Relaxed structures from a DFT study of these cases:
- a 2-atom Pd cluster on TiN(111), with a full layer of F in the places of the next N
- a single Pd adatom on TiN(111), with a full layer of F in the places of the next N
- a 3-atom Pd cluster on TiN(111), with a full layer of F in the places of the next N
- a 4-atom Pd cluster on TiN(111), with a full layer of F in the places of the next N
- a 5-atom Pd cluster on TiN(111), with a full layer of F in the places of the next N
- a 6-atom Pd cluster on TiN(111), with a full layer of F in the places of the next N

They can include metastable forms and reference structures, such as a clean host or a free molecule. Learned potentials proposed many of the starting structures, and made any amorphous part.

A slab (F12N36O12Pd2Ti48, net moment 1 μB), relaxed in r2SCAN+rVV10 with the first 48 atoms held:
110
Lattice="10.3475 0 0 -5.1737 8.9612 0 0 0 27.9" pbc="T T F"
O 1.725 0 2
O 6.898 0 2
O -0.862 1.494 2
O 4.311 1.494 2
O 1.725 2.987 2
O 6.898 2.987 2
O -0.862 4.481 2
O 4.311 4.481 2
O -3.449 5.974 2
O 1.725 5.974 2
O -0.862 7.468 2
O 4.311 7.468 2
Ti 3.449 0 2.95
Ti 8.623 0 2.95
Ti 0.862 1.494 2.95
Ti 6.036 1.494 2.95
Ti -1.725 2.987 2.95
Ti 3.449 2.987 2.95
Ti 0.862 4.481 2.95
Ti 6.036 4.481 2.95
Ti -1.725 5.974 2.95
Ti 3.449 5.974 2.95
Ti -4.312 7.468 2.95
Ti 0.862 7.468 2.95
N 0 0 4.17
N 5.174 0 4.17
N 2.587 1.494 4.17
N 7.761 1.494 4.17
N 0 2.987 4.17
N 5.174 2.987 4.17
N -2.587 4.481 4.17
N 2.587 4.481 4.17
N 0 5.974 4.17
N 5.174 5.974 4.17
N -2.587 7.468 4.17
N 2.587 7.468 4.17
Ti 1.725 0 5.389
Ti 6.898 0 5.389
Ti -0.862 1.494 5.389
Ti 4.311 1.494 5.389
Ti 1.725 2.987 5.389
Ti 6.898 2.987 5.389
Ti -0.862 4.481 5.389
Ti 4.311 4.481 5.389
Ti -3.449 5.974 5.389
Ti 1.725 5.974 5.389
Ti -0.862 7.468 5.389
Ti 4.311 7.468 5.389
N 8.617 0.004 6.622
N 0.862 1.499 6.624
N 6.046 1.504 6.62
N -1.725 2.988 6.63
N 3.454 2.993 6.622
N 0.849 4.478 6.62
N 6.04 4.483 6.634
N -1.728 5.973 6.632
N 3.455 5.973 6.616
N -4.305 7.458 6.619
N 0.855 7.467 6.624
N -1.727 8.955 6.616
Ti 5.172 0.019 7.829
Ti 2.573 4.489 7.829
Ti 5.177 8.948 7.83
Ti 2.602 1.493 7.862
Ti 7.764 1.501 7.884
Ti -0.009 2.99 7.884
Ti 5.178 2.986 7.88
Ti -2.58 4.477 7.874
Ti -0.003 5.968 7.881
Ti 5.171 5.98 7.886
Ti -2.59 7.471 7.885
Ti 2.584 7.456 7.862
N 4.323 1.515 9.024
N 1.701 5.972 9.035
N 4.318 7.451 9.045
N 6.896 0.006 9.069
N -0.87 1.506 9.104
N 1.724 2.996 9.07
N 6.911 2.993 9.132
N -0.877 4.473 9.124
N 4.359 4.491 9.12
N -3.452 5.981 9.114
N -0.896 7.43 9.118
N -3.436 8.948 9.053
Ti 3.487 0.063 10.134
Ti 0.887 1.451 10.136
Ti 3.457 2.983 10.147
Ti 3.387 5.986 10.132
Ti 0.858 7.47 10.146
Ti 3.479 8.913 10.139
Ti 5.99 1.489 10.17
Ti 0.871 4.51 10.171
Ti 6.006 7.508 10.186
Ti -1.744 3.028 10.301
Ti 6.148 4.495 10.312
Ti -1.789 5.881 10.314
F -0.011 0.025 11.446
F 7.684 1.271 11.356
F 2.601 1.51 11.396
F 0.239 2.937 11.37
F 5.108 2.976 11.432
F 2.594 4.483 11.39
F 0.047 6.031 11.432
F 4.938 6.061 11.381
F 2.562 7.466 11.397
F -2.546 7.713 11.369
F -0.003 8.952 11.407
F -3.213 5.565 11.768
Pd -2.233 3.869 12.542
Pd -1.103 1.922 13.523

A slab (F12N36O12Pd2Ti48, net moment 1.9 μB), relaxed in r2SCAN+rVV10 with the first 48 atoms held:
110
Lattice="10.3475 0 0 -5.1737 8.9612 0 0 0 27.9" pbc="T T F"
O 1.725 0 2
O 6.898 0 2
O -0.862 1.494 2
O 4.311 1.494 2
O 1.725 2.987 2
O 6.898 2.987 2
O -0.862 4.481 2
O 4.311 4.481 2
O -3.449 5.974 2
O 1.725 5.974 2
O -0.862 7.468 2
O 4.311 7.468 2
Ti 3.449 0 2.95
Ti 8.623 0 2.95
Ti 0.862 1.494 2.95
Ti 6.036 1.494 2.95
Ti -1.725 2.987 2.95
Ti 3.449 2.987 2.95
Ti 0.862 4.481 2.95
Ti 6.036 4.481 2.95
Ti -1.725 5.974 2.95
Ti 3.449 5.974 2.95
Ti -4.312 7.468 2.95
Ti 0.862 7.468 2.95
N 0 0 4.17
N 5.174 0 4.17
N 2.587 1.494 4.17
N 7.761 1.494 4.17
N 0 2.987 4.17
N 5.174 2.987 4.17
N -2.587 4.481 4.17
N 2.587 4.481 4.17
N 0 5.974 4.17
N 5.174 5.974 4.17
N -2.587 7.468 4.17
N 2.587 7.468 4.17
Ti 1.725 0 5.389
Ti 6.898 0 5.389
Ti -0.862 1.494 5.389
Ti 4.311 1.494 5.389
Ti 1.725 2.987 5.389
Ti 6.898 2.987 5.389
Ti -0.862 4.481 5.389
Ti 4.311 4.481 5.389
Ti -3.449 5.974 5.389
Ti 1.725 5.974 5.389
Ti -0.862 7.468 5.389
Ti 4.311 7.468 5.389
N 3.45 0 6.623
N 8.623 0 6.625
N 0.863 1.495 6.625
N 6.036 1.492 6.624
N -1.724 2.987 6.622
N 3.448 2.987 6.625
N 0.863 4.48 6.624
N 6.036 4.481 6.625
N -1.726 5.976 6.625
N 3.449 5.974 6.622
N -4.31 7.467 6.624
N 0.862 7.47 6.625
Ti 0.002 -0.001 7.877
Ti 5.17 0.003 7.878
Ti 2.59 1.489 7.873
Ti 7.761 1.497 7.87
Ti -0.003 2.989 7.874
Ti 5.174 2.986 7.876
Ti -2.584 4.479 7.874
Ti 2.587 4.484 7.874
Ti 0.001 5.972 7.87
Ti 5.172 5.975 7.87
Ti -2.587 7.473 7.877
Ti 2.586 7.465 7.874
N 6.897 0.001 9.089
N -0.865 1.496 9.08
N 4.311 1.49 9.08
N 1.723 2.989 9.092
N 6.902 2.988 9.076
N -0.861 4.476 9.074
N 4.311 4.484 9.08
N -3.45 5.976 9.09
N 1.728 5.972 9.074
N -0.865 7.473 9.087
N 4.309 7.465 9.077
N -3.446 8.96 9.08
Ti 3.445 0.008 10.18
Ti 0.858 1.481 10.166
Ti 6.034 1.508 10.168
Ti 3.462 2.985 10.166
Ti 8.62 2.991 10.168
Ti 0.855 4.496 10.168
Ti 6.033 4.471 10.168
Ti -1.711 5.965 10.164
Ti 3.447 5.978 10.169
Ti 0.863 7.453 10.165
Ti 6.025 7.478 10.168
Ti 3.458 8.959 10.168
F -0.001 0.004 11.432
F 2.571 1.523 11.439
F 7.762 1.492 11.413
F 0.005 2.987 11.413
F 5.171 2.99 11.432
F -2.587 4.484 11.42
F 2.585 4.476 11.414
F -0.003 5.978 11.448
F 5.175 5.972 11.412
F -2.599 7.44 11.411
F 2.585 7.47 11.419
F 0.029 8.96 11.408
Pd -1.197 7.897 13.701
Pd 2.819 1.088 13.929

A slab (F12N36O12Pd2Ti48), relaxed in r2SCAN+rVV10 with the first 48 atoms held:
110
Lattice="10.3475 0 0 -5.1737 8.9612 0 0 0 27.9" pbc="T T F"
O 1.725 0 2
O 6.898 0 2
O -0.862 1.494 2
O 4.311 1.494 2
O 1.725 2.987 2
O 6.898 2.987 2
O -0.862 4.481 2
O 4.311 4.481 2
O -3.449 5.974 2
O 1.725 5.974 2
O -0.862 7.468 2
O 4.311 7.468 2
Ti 3.449 0 2.95
Ti 8.623 0 2.95
Ti 0.862 1.494 2.95
Ti 6.036 1.494 2.95
Ti -1.725 2.987 2.95
Ti 3.449 2.987 2.95
Ti 0.862 4.481 2.95
Ti 6.036 4.481 2.95
Ti -1.725 5.974 2.95
Ti 3.449 5.974 2.95
Ti -4.312 7.468 2.95
Ti 0.862 7.468 2.95
N 0 0 4.17
N 5.174 0 4.17
N 2.587 1.494 4.17
N 7.761 1.494 4.17
N 0 2.987 4.17
N 5.174 2.987 4.17
N -2.587 4.481 4.17
N 2.587 4.481 4.17
N 0 5.974 4.17
N 5.174 5.974 4.17
N -2.587 7.468 4.17
N 2.587 7.468 4.17
Ti 1.725 0 5.389
Ti 6.898 0 5.389
Ti -0.862 1.494 5.389
Ti 4.311 1.494 5.389
Ti 1.725 2.987 5.389
Ti 6.898 2.987 5.389
Ti -0.862 4.481 5.389
Ti 4.311 4.481 5.389
Ti -3.449 5.974 5.389
Ti 1.725 5.974 5.389
Ti -0.862 7.468 5.389
Ti 4.311 7.468 5.389
N 3.436 0.007 6.622
N 8.624 0.004 6.628
N 0.848 1.494 6.631
N 6.037 1.496 6.626
N -1.72 2.982 6.628
N 3.447 2.984 6.63
N 0.869 4.48 6.617
N 6.045 4.469 6.625
N -1.726 5.98 6.617
N 3.465 5.976 6.614
N -4.313 7.47 6.634
N 0.867 7.481 6.614
Ti 5.144 0.018 7.839
Ti -2.571 4.476 7.849
Ti 2.606 4.497 7.85
Ti 0.003 5.979 7.815
Ti 2.61 7.455 7.847
Ti 0 0.001 7.88
Ti 2.554 1.494 7.864
Ti 7.77 1.522 7.88
Ti 0.007 3.016 7.865
Ti 5.175 2.977 7.881
Ti 5.195 5.946 7.854
Ti -2.588 7.476 7.876
N 6.888 0 9.006
N 1.751 5.992 9.027
N -0.857 7.501 9.048
N 1.726 0.031 9.124
N 4.324 1.522 9.105
N 9.448 1.471 9.109
N 1.677 2.948 9.105
N 6.893 2.926 9.137
N -0.881 4.431 9.097
N 4.335 4.513 9.086
N -3.442 5.995 9.091
N 4.332 7.468 9.078
Ti 3.419 3.041 10.137
Ti 0.884 4.533 10.123
Ti -1.662 5.982 10.113
Ti 0.849 7.427 10.085
Ti 3.476 0.041 10.207
Ti 6.089 4.456 10.153
Ti 3.462 6.007 10.199
Ti -4.311 7.522 10.231
Ti 6.054 1.335 10.349
Ti 0.721 1.398 10.311
Ti 8.577 2.861 10.339
Ti 3.333 8.874 10.283
F 2.48 1.67 11.348
F 0.128 3.224 11.409
F 5.006 3.183 11.448
F 2.574 4.531 11.4
F -2.507 4.67 11.386
F 5.364 5.872 11.382
F 0.033 6.016 11.396
F -2.454 7.403 11.367
F 1.583 8.606 11.473
F 3.559 7.349 11.636
F 4.635 0.61 11.676
F -4.402 8.841 11.783
Pd 9.266 1.066 12.316
Pd 7.098 2.314 12.395

A slab (F12N36O12Pd2Ti48, net moment 2 μB), relaxed in RPBE with the first 48 atoms held:
110
Lattice="10.3475 0 0 -5.1737 8.9612 0 0 0 27.9" pbc="T T F"
O 1.725 0 2
O 6.898 0 2
O -0.862 1.494 2
O 4.311 1.494 2
O 1.725 2.987 2
O 6.898 2.987 2
O -0.862 4.481 2
O 4.311 4.481 2
O -3.449 5.974 2
O 1.725 5.974 2
O -0.862 7.468 2
O 4.311 7.468 2
Ti 3.449 0 2.95
Ti 8.623 0 2.95
Ti 0.862 1.494 2.95
Ti 6.036 1.494 2.95
Ti -1.725 2.987 2.95
Ti 3.449 2.987 2.95
Ti 0.862 4.481 2.95
Ti 6.036 4.481 2.95
Ti -1.725 5.974 2.95
Ti 3.449 5.974 2.95
Ti -4.312 7.468 2.95
Ti 0.862 7.468 2.95
N 0 0 4.17
N 5.174 0 4.17
N 2.587 1.494 4.17
N 7.761 1.494 4.17
N 0 2.987 4.17
N 5.174 2.987 4.17
N -2.587 4.481 4.17
N 2.587 4.481 4.17
N 0 5.974 4.17
N 5.174 5.974 4.17
N -2.587 7.468 4.17
N 2.587 7.468 4.17
Ti 1.725 0 5.389
Ti 6.898 0 5.389
Ti -0.862 1.494 5.389
Ti 4.311 1.494 5.389
Ti 1.725 2.987 5.389
Ti 6.898 2.987 5.389
Ti -0.862 4.481 5.389
Ti 4.311 4.481 5.389
Ti -3.449 5.974 5.389
Ti 1.725 5.974 5.389
Ti -0.862 7.468 5.389
Ti 4.311 7.468 5.389
N 8.622 0.002 6.658
N 0.862 1.494 6.665
N 6.038 1.494 6.658
N 3.448 2.989 6.658
N 8.622 2.985 6.658
N 0.865 4.481 6.658
N 6.036 4.481 6.666
N -1.726 5.976 6.658
N 3.448 5.972 6.658
N -4.309 7.468 6.658
N 0.862 7.468 6.666
N -1.726 8.959 6.658
Ti 5.169 0.008 7.924
Ti 2.597 1.494 7.924
Ti 7.761 1.494 7.927
Ti -0.005 2.996 7.923
Ti 5.17 2.978 7.922
Ti -2.578 4.48 7.923
Ti 2.586 4.481 7.927
Ti -0.005 5.966 7.924
Ti 5.169 5.983 7.924
Ti -2.588 7.469 7.926
Ti 2.596 7.467 7.923
Ti 5.17 8.954 7.923
N 4.311 1.493 9.123
N -0.862 4.481 9.124
N 4.312 7.468 9.122
N 6.902 0.008 9.173
N 9.477 1.494 9.173
N 1.728 2.994 9.173
N 6.902 2.981 9.171
N 4.303 4.481 9.173
N -3.446 5.981 9.173
N 1.728 5.967 9.171
N -0.87 7.468 9.173
N -3.445 8.954 9.172
Ti 3.468 0.035 10.273
Ti 0.863 1.492 10.269
Ti 5.995 1.497 10.273
Ti -1.706 3.023 10.272
Ti 3.471 2.953 10.273
Ti 0.823 4.482 10.273
Ti 6.035 4.479 10.269
Ti -1.704 5.939 10.273
Ti 3.468 6.012 10.276
Ti 0.866 7.466 10.269
Ti 5.995 7.468 10.274
Ti 3.469 8.924 10.273
F 7.76 1.494 11.53
F 2.587 4.48 11.529
F -2.586 7.468 11.529
F 0.005 0.011 11.592
F 2.576 1.494 11.593
F 0.005 2.977 11.59
F 5.179 2.997 11.596
F 7.75 4.481 11.593
F 0.005 5.984 11.591
F 5.181 5.964 11.59
F 2.574 7.471 11.594
F 0.006 8.953 11.591
Pd 2.777 7.716 15.545
Pd 3.624 5.369 15.698

A slab (F12N36O12Pd2Ti48, net moment 1.8 μB), relaxed in PBEsol with the first 48 atoms held:
110
Lattice="10.3475 0 0 -5.1737 8.9612 0 0 0 27.9" pbc="T T F"
O 1.725 0 2
O 6.898 0 2
O -0.862 1.494 2
O 4.311 1.494 2
O 1.725 2.987 2
O 6.898 2.987 2
O -0.862 4.481 2
O 4.311 4.481 2
O -3.449 5.974 2
O 1.725 5.974 2
O -0.862 7.468 2
O 4.311 7.468 2
Ti 3.449 0 2.95
Ti 8.623 0 2.95
Ti 0.862 1.494 2.95
Ti 6.036 1.494 2.95
Ti -1.725 2.987 2.95
Ti 3.449 2.987 2.95
Ti 0.862 4.481 2.95
Ti 6.036 4.481 2.95
Ti -1.725 5.974 2.95
Ti 3.449 5.974 2.95
Ti -4.312 7.468 2.95
Ti 0.862 7.468 2.95
N 0 0 4.17
N 5.174 0 4.17
N 2.587 1.494 4.17
N 7.761 1.494 4.17
N 0 2.987 4.17
N 5.174 2.987 4.17
N -2.587 4.481 4.17
N 2.587 4.481 4.17
N 0 5.974 4.17
N 5.174 5.974 4.17
N -2.587 7.468 4.17
N 2.587 7.468 4.17
Ti 1.725 0 5.389
Ti 6.898 0 5.389
Ti -0.862 1.494 5.389
Ti 4.311 1.494 5.389
Ti 1.725 2.987 5.389
Ti 6.898 2.987 5.389
Ti -0.862 4.481 5.389
Ti 4.311 4.481 5.389
Ti -3.449 5.974 5.389
Ti 1.725 5.974 5.389
Ti -0.862 7.468 5.389
Ti 4.311 7.468 5.389
N 8.622 0.001 6.612
N 0.862 1.493 6.615
N 6.037 1.494 6.611
N 3.447 2.99 6.612
N 8.622 2.986 6.61
N 0.865 4.481 6.612
N 6.036 4.482 6.616
N -1.725 5.976 6.612
N 3.449 5.973 6.613
N -4.31 7.467 6.612
N 0.863 7.468 6.616
N -1.725 8.96 6.61
Ti 5.17 0.006 7.849
Ti 2.593 1.492 7.849
Ti 7.76 1.496 7.849
Ti -0.004 2.992 7.847
Ti 5.17 2.983 7.848
Ti -2.58 4.479 7.849
Ti -0.001 5.969 7.85
Ti -2.586 7.469 7.847
Ti 5.171 8.954 7.85
Ti 2.587 4.484 7.852
Ti 5.168 5.98 7.852
Ti 2.594 7.465 7.851
N 4.312 1.493 9.03
N -0.862 4.48 9.03
N 4.31 7.465 9.037
N 6.9 0.004 9.06
N 9.48 1.494 9.055
N 1.726 2.991 9.059
N 6.901 2.983 9.052
N 4.306 4.485 9.062
N -3.448 5.978 9.059
N 1.729 5.971 9.061
N -0.866 7.469 9.055
N -3.447 8.957 9.053
Ti 3.457 0.019 10.124
Ti 0.862 1.489 10.123
Ti 6.013 1.5 10.125
Ti -1.715 3.007 10.124
Ti 3.463 2.965 10.126
Ti 0.837 4.484 10.129
Ti 6.038 4.474 10.124
Ti -1.711 5.956 10.125
Ti 3.458 5.994 10.14
Ti 0.859 7.464 10.125
Ti 6.016 7.475 10.128
Ti 3.464 8.946 10.127
F 0.002 0.008 11.388
F 5.175 0 11.383
F 2.584 1.492 11.384
F 7.759 1.495 11.356
F 0 2.982 11.381
F 5.174 2.992 11.397
F 2.581 4.46 11.361
F 7.759 4.479 11.384
F -0.002 5.979 11.388
F 5.198 5.965 11.388
F -2.584 7.469 11.354
F 2.571 7.489 11.409
Pd 3.929 5.061 13.831
Pd 2.7 7.154 14.037

A slab (F12N36O12Pd3Ti48, net moment 1.8 μB), relaxed in r2SCAN+rVV10 with the first 48 atoms held:
111
Lattice="10.3475 0 0 -5.1737 8.9612 0 0 0 27.9" pbc="T T F"
O 1.725 0 2
O 6.898 0 2
O -0.862 1.494 2
O 4.311 1.494 2
O 1.725 2.987 2
O 6.898 2.987 2
O -0.862 4.481 2
O 4.311 4.481 2
O -3.449 5.974 2
O 1.725 5.974 2
O -0.862 7.468 2
O 4.311 7.468 2
Ti 3.449 0 2.95
Ti 8.623 0 2.95
Ti 0.862 1.494 2.95
Ti 6.036 1.494 2.95
Ti -1.725 2.987 2.95
Ti 3.449 2.987 2.95
Ti 0.862 4.481 2.95
Ti 6.036 4.481 2.95
Ti -1.725 5.974 2.95
Ti 3.449 5.974 2.95
Ti -4.312 7.468 2.95
Ti 0.862 7.468 2.95
N 0 0 4.17
N 5.174 0 4.17
N 2.587 1.494 4.17
N 7.761 1.494 4.17
N 0 2.987 4.17
N 5.174 2.987 4.17
N -2.587 4.481 4.17
N 2.587 4.481 4.17
N 0 5.974 4.17
N 5.174 5.974 4.17
N -2.587 7.468 4.17
N 2.587 7.468 4.17
Ti 1.725 0 5.389
Ti 6.898 0 5.389
Ti -0.862 1.494 5.389
Ti 4.311 1.494 5.389
Ti 1.725 2.987 5.389
Ti 6.898 2.987 5.389
Ti -0.862 4.481 5.389
Ti 4.311 4.481 5.389
Ti -3.449 5.974 5.389
Ti 1.725 5.974 5.389
Ti -0.862 7.468 5.389
Ti 4.311 7.468 5.389
N 3.449 0 6.633
N 8.627 0 6.624
N 0.861 1.49 6.623
N 6.034 1.496 6.623
N -1.724 2.987 6.633
N 3.452 2.988 6.623
N 0.861 4.483 6.623
N 6.035 4.479 6.623
N -1.722 5.974 6.623
N 3.45 5.975 6.633
N -4.313 7.471 6.624
N 0.861 7.466 6.623
Ti 0.001 0.001 7.877
Ti 5.185 -0.001 7.876
Ti 2.58 1.504 7.872
Ti 7.754 1.484 7.872
Ti 0.012 2.987 7.872
Ti 5.175 2.989 7.868
Ti -2.593 4.49 7.876
Ti 2.581 4.471 7.875
Ti 0.001 5.976 7.868
Ti 5.186 5.973 7.873
Ti -2.593 7.457 7.873
Ti 2.58 7.478 7.872
N 6.896 -0.001 9.04
N 1.726 2.989 9.04
N -3.449 5.972 9.042
N 1.713 0.001 9.097
N -0.856 1.484 9.096
N 4.316 1.503 9.097
N 6.888 2.986 9.094
N -0.857 4.489 9.097
N 4.319 4.473 9.094
N 1.714 5.976 9.094
N -0.858 7.459 9.094
N 4.317 7.478 9.101
Ti 8.567 0.004 10.182
Ti 0.89 1.542 10.181
Ti 6.063 1.455 10.176
Ti 3.403 2.991 10.175
Ti 8.623 2.982 10.17
Ti 0.888 4.442 10.175
Ti 6.059 4.519 10.175
Ti -1.771 5.978 10.176
Ti 3.448 5.973 10.168
Ti -4.281 7.422 10.184
Ti 0.884 7.507 10.175
Ti -1.729 8.959 10.169
F -0.002 0.007 11.304
F 5.157 0.001 11.438
F 2.611 1.485 11.44
F -0.019 3.002 11.44
F 5.174 2.987 11.368
F -2.577 4.466 11.438
F 2.596 4.497 11.443
F 0 5.974 11.368
F 5.151 5.955 11.442
F 2.584 7.442 11.441
F 7.76 1.519 11.45
F -2.561 7.48 11.452
Pd 4.46 7.532 13.952
Pd -3.723 8.812 14.068
Pd 9.669 1.076 14.178

A slab (F12N36O12Pd3Ti48, net moment 1.8 μB), relaxed in r2SCAN+rVV10 with the first 48 atoms held:
111
Lattice="10.3475 0 0 -5.1737 8.9612 0 0 0 27.9" pbc="T T F"
O 1.725 0 2
O 6.898 0 2
O -0.862 1.494 2
O 4.311 1.494 2
O 1.725 2.987 2
O 6.898 2.987 2
O -0.862 4.481 2
O 4.311 4.481 2
O -3.449 5.974 2
O 1.725 5.974 2
O -0.862 7.468 2
O 4.311 7.468 2
Ti 3.449 0 2.95
Ti 8.623 0 2.95
Ti 0.862 1.494 2.95
Ti 6.036 1.494 2.95
Ti -1.725 2.987 2.95
Ti 3.449 2.987 2.95
Ti 0.862 4.481 2.95
Ti 6.036 4.481 2.95
Ti -1.725 5.974 2.95
Ti 3.449 5.974 2.95
Ti -4.312 7.468 2.95
Ti 0.862 7.468 2.95
N 0 0 4.17
N 5.174 0 4.17
N 2.587 1.494 4.17
N 7.761 1.494 4.17
N 0 2.987 4.17
N 5.174 2.987 4.17
N -2.587 4.481 4.17
N 2.587 4.481 4.17
N 0 5.974 4.17
N 5.174 5.974 4.17
N -2.587 7.468 4.17
N 2.587 7.468 4.17
Ti 1.725 0 5.389
Ti 6.898 0 5.389
Ti -0.862 1.494 5.389
Ti 4.311 1.494 5.389
Ti 1.725 2.987 5.389
Ti 6.898 2.987 5.389
Ti -0.862 4.481 5.389
Ti 4.311 4.481 5.389
Ti -3.449 5.974 5.389
Ti 1.725 5.974 5.389
Ti -0.862 7.468 5.389
Ti 4.311 7.468 5.389
N 3.449 0 6.631
N 8.627 0 6.624
N 0.861 1.49 6.624
N 6.034 1.494 6.623
N -1.724 2.987 6.63
N 3.451 2.988 6.624
N 0.863 4.482 6.623
N 6.036 4.479 6.623
N -1.723 5.973 6.623
N 3.449 5.974 6.631
N -4.313 7.471 6.623
N 0.861 7.467 6.623
Ti 0.001 0.001 7.883
Ti 5.182 0 7.881
Ti 2.582 1.502 7.871
Ti 7.756 1.486 7.869
Ti 0.01 2.987 7.87
Ti 5.175 2.987 7.868
Ti -2.591 4.487 7.881
Ti 2.583 4.474 7.882
Ti 0 5.974 7.867
Ti 5.183 5.974 7.869
Ti -2.591 7.46 7.87
Ti 2.581 7.475 7.87
N 1.714 0 9.094
N 6.894 0 9.051
N -0.857 1.486 9.095
N 4.315 1.5 9.092
N 1.726 2.989 9.053
N 6.891 2.987 9.089
N -0.858 4.486 9.091
N 4.315 4.474 9.091
N -3.448 5.972 9.051
N 1.718 5.974 9.09
N -0.858 7.462 9.091
N 4.317 7.476 9.093
Ti 3.441 -0.001 10.168
Ti 8.575 0 10.177
Ti 0.887 1.532 10.182
Ti 6.058 1.47 10.172
Ti 3.417 2.983 10.173
Ti 8.623 2.982 10.166
Ti 0.876 4.453 10.172
Ti 6.049 4.51 10.172
Ti -1.757 5.978 10.171
Ti 3.452 5.98 10.169
Ti -4.287 7.427 10.18
Ti 0.884 7.492 10.172
F 5.167 8.956 11.314
F 5.164 0 11.427
F 2.61 1.485 11.443
F 7.758 1.514 11.441
F -0.019 3.006 11.441
F 5.175 2.987 11.382
F -2.58 4.471 11.429
F 2.593 4.491 11.43
F 0 5.974 11.383
F 5.159 5.96 11.436
F 2.586 7.45 11.441
F -2.563 7.472 11.439
Pd -0.602 1.398 13.923
Pd 1.506 0.03 14.094
Pd 4.508 7.86 14.226

A slab (F12N36O12Pd3Ti48, net moment 1 μB), relaxed in r2SCAN+rVV10 with the first 48 atoms held:
111
Lattice="10.3475 0 0 -5.1737 8.9612 0 0 0 27.9" pbc="T T F"
O 1.725 0 2
O 6.898 0 2
O -0.862 1.494 2
O 4.311 1.494 2
O 1.725 2.987 2
O 6.898 2.987 2
O -0.862 4.481 2
O 4.311 4.481 2
O -3.449 5.974 2
O 1.725 5.974 2
O -0.862 7.468 2
O 4.311 7.468 2
Ti 3.449 0 2.95
Ti 8.623 0 2.95
Ti 0.862 1.494 2.95
Ti 6.036 1.494 2.95
Ti -1.725 2.987 2.95
Ti 3.449 2.987 2.95
Ti 0.862 4.481 2.95
Ti 6.036 4.481 2.95
Ti -1.725 5.974 2.95
Ti 3.449 5.974 2.95
Ti -4.312 7.468 2.95
Ti 0.862 7.468 2.95
N 0 0 4.17
N 5.174 0 4.17
N 2.587 1.494 4.17
N 7.761 1.494 4.17
N 0 2.987 4.17
N 5.174 2.987 4.17
N -2.587 4.481 4.17
N 2.587 4.481 4.17
N 0 5.974 4.17
N 5.174 5.974 4.17
N -2.587 7.468 4.17
N 2.587 7.468 4.17
Ti 1.725 0 5.389
Ti 6.898 0 5.389
Ti -0.862 1.494 5.389
Ti 4.311 1.494 5.389
Ti 1.725 2.987 5.389
Ti 6.898 2.987 5.389
Ti -0.862 4.481 5.389
Ti 4.311 4.481 5.389
Ti -3.449 5.974 5.389
Ti 1.725 5.974 5.389
Ti -0.862 7.468 5.389
Ti 4.311 7.468 5.389
N 3.444 0.009 6.632
N 8.631 0.009 6.617
N 0.867 1.495 6.632
N 6.027 1.501 6.623
N -1.716 2.988 6.633
N 3.445 2.984 6.632
N 0.867 4.473 6.628
N 6.025 4.478 6.617
N -1.721 5.965 6.61
N 3.444 5.968 6.633
N -4.313 7.479 6.623
N 0.868 7.46 6.61
Ti 7.743 4.489 7.85
Ti 0 5.973 7.849
Ti -2.584 7.442 7.846
Ti 2.588 7.487 7.85
Ti 0.02 8.946 7.846
Ti 0 0.013 7.871
Ti 2.578 1.508 7.908
Ti 7.753 1.491 7.859
Ti 0.02 2.978 7.906
Ti 5.163 2.994 7.872
Ti 2.585 4.458 7.907
Ti 5.18 5.98 7.86
N 6.902 0.001 9.018
N 6.895 5.971 9.018
N -0.832 7.416 9.022
N 1.709 0.027 9.129
N -0.823 1.504 9.138
N 4.296 1.52 9.129
N 1.734 2.97 9.091
N 6.857 2.996 9.064
N -0.852 4.487 9.087
N 4.283 4.452 9.138
N 1.714 5.968 9.086
N 4.324 7.507 9.065
Ti 8.56 2.999 10.136
Ti -1.771 5.982 10.146
Ti 3.47 6.035 10.136
Ti 0.879 7.511 10.146
Ti -1.667 8.861 10.108
Ti 8.575 0.032 10.156
Ti 6.059 1.447 10.158
Ti 0.889 4.435 10.222
Ti 6.033 4.538 10.156
Ti -4.282 7.425 10.158
Ti 0.899 1.596 10.377
Ti 3.343 3.006 10.376
F 2.755 1.203 11.323
F -0.026 6.018 11.338
F 7.758 1.517 11.435
F 5.29 2.987 11.365
F 7.716 4.502 11.398
F 5.155 5.989 11.435
F -2.573 7.447 11.417
F 2.591 7.518 11.397
F 0.011 8.939 11.417
F 5.116 8.861 11.365
F -0.317 3.265 11.484
F 2.501 4.898 11.487
Pd 0.828 2.005 13.035
Pd 3.024 3.276 13.032
Pd 2.812 1.112 14.274
